First-principles data

Formula; Space group; Theory; Intensity reflection coefficient at 450 nm [%]; Intensity reflection coefficient at 550 nm [%]; Intensity reflection coefficient at 633 nm [%]; Intensity reflection coefficient at 650 nm [%]
tetragonal Mn2FeB2; P4/mbm, #127; r2SCAN; 47; 59; 61; 61